DFT results

* Na4Ni3Pd3 (Cm): PBEsol near-Fermi-level density of states (DOS, window half-width ≈ 0.4 eV) 1.080 states/eV per atom, spin polarization around the Fermi energy -43.30 %, modulus of rigidity (Hill average) 23.13 GPa, Hill-averaged Young's modulus 61.08 GPa, highest phonon frequency at q = 0 for the cell used in the calculation 302.1 cm⁻¹, highest spin magnetic moment among all atomic sites 0.564 μB
* tetragonal AgLi3Cl4 (I-42m, tetragonal): r2SCAN effective mass of electrons 0.49 m_0
* tetragonal AlCd2LiO4 (I-42m, tetragonal), at the lattice parameters of LiZn2AlO4: HSE06 calculated direct band gap 3.097 eV
* tetragonal Al6CoLa (P4/mmm, tetragonal): PBEsol (remark: without LO-TO splitting) maximum zone-center phonon frequency (no LO-TO splitting) 424 cm⁻¹
* In3BAs3Sb (Pmm2): HSE06 bulk modulus 60 GPa
* cubic GaMn2Cr (Fm-3m, cubic), (001) in-plane biaxial strain of +2.4%, no out-of-plane cell relaxation: LDA magnetization M 0.92 μB per atom
* orthorhombic Cd3Mg2S4Se (Imm2, orthorhombic), (001)-plane biaxial strain: +0.75%: PBEsol min. optical phonon freq. at Γ (imag. as negative) 39.41 cm⁻¹, mean electronic dielectric constant ε∞ 5.492, n∞ (orientational average) 2.343
* orthorhombic PbSnMgTe3 (Imm2, orthorhombic): r²SCAN+SOC E_form -0.52 eV atom⁻¹
* tetragonal InCu2Pt (I-4m2, tetragonal): SevenNet-0 (machine-learned potential) (remark: without LO-TO splitting) maximum zone-center phonon frequency (no LO-TO splitting) 178 cm⁻¹
* MgZn3Se4 (P-43m): LDA min. optical phonon freq. at Γ (imag. as negative) 67.98 cm⁻¹, mean electronic dielectric constant ε∞ 6.740, n∞ (orientational average) 2.596, optical birefringence (extraordinary minus ordinary) 0.000
* ZnAgCl3 (P-31m): PBEsol E_form -0.85 eV atom⁻¹
* tetragonal Mg2Rb2PAs (P4mm, tetragonal): r2SCAN atomic volume 27.7 Å³/atom
* orthorhombic GaB4As4Sb (Imm2, orthorhombic): optB88-vdW (remark: doubtful: the gap is so narrow that the bands may be inverted) effective mass of electrons 0.33 m_0
* monoclinic CoFe2Si (C2/m, monoclinic): PET-OMat-S (machine-learned potential) atomic volume 11.2 Å³/atom
* cubic InZr3C (Pm-3m, cubic): HSE03 Hill-averaged Poisson ratio 0.254, longitudinal sound speed in the polycrystalline material 6.017 km/s, aggregate shear-wave velocity VS 3.455 km/s, Debye temperature derived from elastic moduli 429.0 K
* cubic AlLa3O (Pm-3m, cubic), +3.38% shear, axes [110] and [001]: r2SCAN total EPC strength λ 0.317, mean free path le of conduction electrons at room temperature 7.916 nm